## (101)-oriented alpha-cristobalite SiO₂ with 4.9 Q3 Si-OH surface sites per nm², band of the symmetric Mo-Cl stretch of Cl bonded to Mo (mixed with the skeletal bend at Mo bonded to two Cl and three O; torsion of OH bonded to Si; one mode per cell) at the reacting site after the step O-MoOCl3* + H2O → O-MoOCl2(OH)* + HCl (earlier: MoOCl4 binds at O-H and loses Cl as HCl), 1.6 nm² cell
r2SCAN+rVV10 results
remark: not checked against measurements; the product may have lower forms; less sure, as it couples to atoms that were held
infrared intensity (per cell, field normal to the surface): 1.9 km/mol

## monoclinic HfO2 in P21/c, Y on Hf's site next to interstitial Li, charge -1, spin 1/2, about C1 symmetry
r2SCAN on HSE06 geometries results
remark: this charge is never the stable one
net spin on all the Hf atoms: 0.63 electrons
net spin on all the Li atoms: 0.01 electrons
net spin on all the O atoms: 0.37 electrons
net spin on all the Y atoms: 0.00 electrons

## bixbyite In2O3 in Ia-3, Se on O's site, charge +1, spin 1/2, about C1 symmetry
DD-PBE0 on HSE06 geometries results
remark: this charge is never the stable one
net spin on all the In atoms: 0.04 electrons
net spin on all the O atoms: 0.55 electrons
net spin on all the Se atoms: 0.41 electrons

## c-Si, S–Se complex (SSi–SeSi), net spin 1 μB at charge +1 and 0 μB at charge 0
HISS + one-dimensional multiphonon theory with HSE06 coupling results
remark: depends on the cell's size; from an extrapolated curve; other routes probably dominate; such values missed their lab check badly, and real capture can be far faster
direct multiphonon capture cross-section at 300 K (electron capture at charge +1): 2.9e-15 cm²

## hexagonal La₂O₃ in No. 164, Hf–Y complex (HfLa–YLa), charge 0, spin 1/2, about C1 symmetry, nucleus: La with 7 O at 2.37 to 3.11 Å, 3.62 Å from the atom with the most spin
HSE06 results
remark: the isotropic part lacks core polarization
isotropic ¹³⁹La hyperfine coupling a: 51.9 MHz
axial ¹³⁹La hyperfine coupling b (A∥ = a + 2b): 7.64 MHz

## Mg5/Ta(110), unreacted with the surface
RPBE results
remark: the same calculation in r2SCAN+rVV10 missed its lab check
energy of the heaped or upright form less the flat-lying form: 0.79 eV

## In-Zn-O in the amorphous phase (In:Zn at. ratio 1:2), In atom (bonded to 6 O; 2.98 Å from the defect) at interstitial H (charge -1; as a hydroxyl; nearest metals Zn at 2.3 Å, Zn at 2.5 Å, In at 2.6 Å, In at 2.6 Å and In at 2.8 Å)
LAK on r2SCAN geometries results
remark: such values missed their lab check, which had only other elements; a learned potential made the glass; it may ionize in a larger cell; metals trap two of the electrons, and in HSE06 such forms are almost never as stable as charge +1; includes a lasting rearrangement of the glass
quadrupole coupling C_Q of ¹¹⁵In: -87 MHz

## decomposition of adsorbed CCHCHC(O)CCHCHC to adsorbed CCHCHCCO and adsorbed CHCHC on the Pt(111) surface
rev-vdW-DF2 results
remark: this method missed its lab check
activation barrier from the adsorbed reactant: 1.22 eV